DFT results

Compound & Symmetry & System & Functional & Remark & Result \\
\hline
Ru₅Hf₄Y(110) & P4/mmm, no. 123 & 4.6 Å thick layer & HSE06 & - & density of states within about 0.2 eV of the Fermi level 0.674 states/eV per atom \\
Ge₅Si₅C₂ & P1, no. 1 & - & HSE06 & - & density of states within about 0.4 eV of the Fermi level 0.061 states/eV per atom \\
Sc3RuAl2 & P4/mmm & neutral Sc-on-Ru antisite, 24-atom cell & LDA & - & density of states within about 0.4 eV of the Fermi level 0.633 states/eV per atom \\
GaSr₄Si₃ & Pmm2, no. 25 & point defect Al_Ga, 1 in every 4 substituted & PBEsol & doubtful: the average over energy may be far from the value at the Fermi level itself, and can even change the other way & density of states within about 0.4 eV of the Fermi level 0.444 states/eV per atom \\
GaTaHfC(10-10) & P-3m1, no. 164 & 13.7 Å thick layer & PBEsol & - & density of states within about 0.2 eV of the Fermi level 0.435 states/eV per atom \\
Ti₆CN₃ & P2₁/m, no. 11 & - & r2SCAN+rVV10 & - & density of states within about 0.4 eV of the Fermi level 0.435 states/eV per atom \\
MoYO₃ & Pnma, no. 62 & - & PBEsol+DMFT & not the ground state & calculated band gap 1.22 eV \\
wurtzite-stannite CdCu₂SiS₄ & - & vanadium at the Cd position, 1 in every 4 substituted & r2SCAN+D3(BJ)-ATM & doubtful: it includes the strain energy of another functional's geometry & substitution energy 0.03 eV \\
Ag₂ThBa₂Se₅ & C2/m, no. 12 & point defect Rb_Ba, 1 in every 6 substituted & HSE06 & - & calculated widest gap near the Fermi level 1.802 eV; calculated gap between filled and empty levels 0.000 eV \\
Au₂Sr₂Ge₃ & P2₁/m, no. 11 & point defect As_Ge (9-fold site), 1 in every 12 substituted & HSE06 & - & substitution energy -0.63 eV \\
NbAuAl & I4mm & neutral Au vacancy, 27-atom cell, from the pure elements & TM & doubtful: it includes the strain energy of another functional's geometry & defect formation energy 1.55 eV \\
Ag₄SiSe₄(010) & Cm, no. 8 & 4.4 Å thick layer & r2SCAN+D3(BJ) & doubtful: it includes the strain energy of another functional's geometry & surface energy 0.58 J/m2 \\
Ni₃Rh₄Ge(100) & I4/mmm, no. 139 & 5.7 Å thick layer & vdW-DF-C09 & doubtful: it includes the strain energy of another functional's geometry & surface energy 2.62 J/m2 \\
SnCuPd₂ & P4/mmm, no. 123 & point defect In_Sn, 1 in every 8 substituted & HISS & - & density of states within about 0.4 eV of the Fermi level 0.341 states/eV per atom \\
Cu₄Pt₃(001) & C2/m, no. 12 & 12.2 Å thick layer & r2SCAN & - & work function 4.80 eV \\
ScBr₃ (scandium bromide) & - & point defect O_Br in a sheet, 1 in every 24 substituted & r2SCAN & - & work function 7.64 eV \\
SnTaS₄ & C2/m, no. 12 & 2D sheet, 3-layer-thick film & mBEEF & - & density of states within about 0.2 eV of the Fermi level 0.402 states/eV per atom \\
Ga₆In₂N₇As & P3m1, no. 156 & point defect Va_N (q = 0) (site 4 of 7), 48-atom supercell & N12 & - & calculated gap between filled and empty levels 0.000 eV \\
Al₃CuAg₄ & P2/m, no. 10 & - & EAM (force field) & without LO-TO splitting & top optical phonon 281 cm-1 \\
TaSr₅Sb₃O₁₅ & P3m1, no. 156 & - & r2SCAN & - & energy of formation -2.61 eV/atom \\
wattersite Hg₅CrO₆ & - & - & r2SCAN & - & energy of formation -0.83 eV/atom \\
Au₄NiY₅(110) & P4/mmm, no. 123 & 9.9 Å thick layer & PBEsol & - & density of states within about 0.2 eV of the Fermi level 0.849 states/eV per atom \\
HgPb₅Te₆ & C2/m, no. 12 & point defect Va_Te (q = 0) (site 1 of 2), 36-site supercell, all Δμ = 0 relative to the elemental phases & LDA & doubtful: it includes the strain energy of another functional's geometry & defect formation energy 1.43 eV \\
Hf₂CSn & R3m, no. 160 & point defect Va_Hf (q = 0) (site 2 of 2), 28-atom supercell & r2SCAN & - & mean outward shift of the defect site's first shell of neighbours 0.103 Å; largest shift of a host atom 0.105 Å \\
TlPS₃(110) & Immm, no. 71 & 15.4 Å thick layer & HSE06 & - & calculated smallest direct gap 2.939 eV \\
Al7P3As4 & R3m & neutral Al vacancy (site 1 of 7), 56-atom cell & LDA & doubtful: the moment doesn't fit the electron count, so bands are partly filled on this k-mesh & net spin moment of the cell 1.22 μB; largest spin moment on one atom 0.548 μB \\
Ni₃Ca₅SrSi₉ & Amm2, no. 38 & - & SevenNet-l3i5 (machine-learned potential) & - & volume 19.8 Å³/atom \\
Cu3Ru3NbIr & P3m1 & - & r2SCAN & - & energy of formation 0.01 eV/atom \\
MgCN₂ (magnesium cyanamide) & Pnma, no. 62 & - & HSE06 & - & calculated smallest direct gap 5.789 eV \\
Ti5Co3 & P63/mcm & neutral Ti-on-Co antisite, 32-atom cell & TM & - & density of states within about 0.4 eV of the Fermi level 1.114 states/eV per atom \\
ZrICl & C2/m, no. 12 & - & HSE06+D3(BJ) & - & calculated widest gap near the Fermi level 1.056 eV; calculated gap between filled and empty levels 1.056 eV \\
Ti2VMo2 & R-3m & (0001) surface, 4.5 Å film & r2SCAN+SOC & - & work function 3.55 eV \\